DFT results

- CdHgZnTe3 (space group P3m1), Cu substituting for Cd (site 2 of 2), 1 in 8: r²SCAN cell parameter a 4.506 Å, c-axis length 22.19 Å, average distance from the impurity site to the 4 nearest atoms 2.595 Å, ΔV/V (per-atom volumes) -1.579 %